First-principles data

Within DFT (PBEsol), IrRhCu₆ (P-6m2) is found to have a density of states within about 0.2 eV of the Fermi level of 0.899 states/eV per atom.